Computed values

r2SCAN predicts that an extra B atom in amorphous Ta4N5 (in one cell, at the most stable site, with nearby atoms N 1.46, Ta 2.15, Ta 2.22, Ta 2.29, Ta 2.30 Å away) (remark: a learned potential made the glass) has a lowest of the three normal-mode frequencies of boron in a rigid host of 495 cm^-1, a middle of the three B normal-mode frequencies in a rigid host of 653 cm^-1 and a B vibrational frequency (frozen host, highest of three modes) of 968 cm^-1.
rev-vdW-DF2 gives subsurface interstitial B under the Si-terminated PtSi(011) surface (axes b < a < c, 1.3 B atoms/nm², most stable site 2.37 to 4.73 Å deep) (remark: a host atom moved far off its site) a lowest of the three B normal-mode frequencies in a rigid host of 449 cm^-1, a second lowest of the three B normal-mode frequencies in a rigid host of 586 cm^-1 and a B vibrational frequency (highest of three modes, frozen lattice) of 628 cm^-1.
rev-vdW-DF2 predicts that subsurface B (interstitial) at stepped Rh(211) (1.4 B atoms/nm², most stable site up to 2.15 Å deep) has a lowest of the three B normal-mode frequencies in a rigid host of 550 cm^-1, a second lowest of the three B normal-mode frequencies in a rigid host of 587 cm^-1 and a B vibrational frequency (highest of three modes, frozen lattice) of 614 cm^-1.
rev-vdW-DF2 gives interstitial B in the subsurface of Al-terminated Al3Ti(110) (1.4 B atoms/nm², most stable site up to 2.15 Å deep) a lowest of the three B normal-mode frequencies in a rigid host of 490 cm^-1, a second lowest of the three B normal-mode frequencies in a rigid host of 601 cm^-1 and a B vibrational frequency (highest of three modes, frozen lattice) of 652 cm^-1.
rev-vdW-DF2 predicts that subsurface interstitial B under the stepped Ir(211) surface (1.4 B atoms/nm², most stable site up to 2.15 Å deep) has a lowest of the three B normal-mode frequencies in a rigid host of 389 cm^-1, a second lowest of the three B normal-mode frequencies in a rigid host of 438 cm^-1 and a B vibrational frequency (highest of three modes, frozen lattice) of 707 cm^-1.
r2SCAN gives an extra B atom in amorphous WSi2 (in one cell, at the most stable site, with nearby atoms Si 2.20, W 2.23, Si 2.37, Si 2.37, W 2.39, W 2.41, W 2.45 Å away) (remark: a most stable site has a host atom moved to another place, and a lower one may have been missed; a learned potential made the glass) a lowest of the three normal-mode frequencies of boron in a rigid host of 245 cm^-1, a middle of the three B normal-mode frequencies in a rigid host of 384 cm^-1 and a B vibrational frequency (frozen host, highest of three modes) of 611 cm^-1.